Computed values

K2Tl3Br5 (C2/m, No. 12)
functional: r2SCAN+rVV10
nearest-neighbour bond length d(Tl–Br): 3.15 Å
nearest-neighbour bond length d(K–Br): 3.34 Å

MnGa2SeS3 (P1, No. 1)
functional: r2SCAN
nearest-neighbour bond length d(Ga–S): 2.29 Å
nearest-neighbour bond length d(Ga–Se): 2.40 Å
nearest-neighbour bond length d(Mn–S): 2.42 Å

C8H13CdCl2N5O4 (P-1, No. 2)
functional: r2SCAN+rVV10
nearest-neighbour bond length d(O–H): 0.97 Å
nearest-neighbour bond length d(N–H): 1.01 Å
nearest-neighbour bond length d(C–H): 1.08 Å
nearest-neighbour bond length d(C–O): 1.25 Å
nearest-neighbour bond length d(C–N): 1.31 Å
nearest-neighbour bond length d(Cd–O): 2.30 Å

Ba5P2O2 (Fmmm)
functional: r2SCAN+rVV10
nearest-neighbour bond length d(Ba–O): 2.54 Å
nearest-neighbour bond length d(Ba–P): 3.16 Å

LiNiPaSe3 (P21/m, No. 11)
functional: r2SCAN
nearest-neighbour bond length d(Ni–Se): 2.37 Å
nearest-neighbour bond length d(Li–Se): 2.68 Å
nearest-neighbour bond length d(Pa–Se): 2.84 Å

Cs5NpS6 (C2/m, No. 12)
functional: r2SCAN+rVV10
nearest-neighbour bond length d(Np–S): 2.50 Å
nearest-neighbour bond length d(Cs–S): 3.37 Å

Cr2FeIr9 (P4/mmm, No. 123)
functional: r2SCAN
nearest-neighbour bond length d(Cr–Ir): 2.66 Å
Ir–Ir nearest-neighbor distance: 2.68 Å
nearest-neighbour bond length d(Fe–Ir): 2.69 Å

AgCuMgF6 (C2/c, No. 15)
functional: r2SCAN+U
nearest-neighbour bond length d(Cu–F): 1.90 Å
nearest-neighbour bond length d(Mg–F): 1.97 Å
nearest-neighbour bond length d(Ag–F): 2.07 Å

Rb2PdBr4 (P4/mmm, No. 123)
functional: r2SCAN+rVV10
nearest-neighbour bond length d(Pd–Br): 2.46 Å
nearest-neighbour bond length d(Rb–Br): 3.47 Å

CsMnPuCl6 (P312, No. 149)
functional: r2SCAN+U+rVV10
nearest-neighbour bond length d(Mn–Cl): 2.55 Å
nearest-neighbour bond length d(Pu–Cl): 2.72 Å
nearest-neighbour bond length d(Cs–Cl): 3.43 Å

HfPdZn (P4/mmm, No. 123)
functional: r2SCAN
nearest-neighbour bond length d(Pd–Zn): 2.71 Å
nearest-neighbour bond length d(Hf–Pd): 2.82 Å
nearest-neighbour bond length d(Hf–Zn): 2.84 Å

Pd6AuH3 (P1, No. 1)
functional: r2SCAN
nearest-neighbour bond length d(Pd–H): 1.75 Å
nearest-neighbour bond length d(Pd–Au): 2.81 Å